Computed values

LDA gives cubic rhodium (Rh) (space group Fm-3m) an elastic constant C44 of 222.6 GPa. Measurements on it find a C44 of 184 GPa (fcc, 300 K).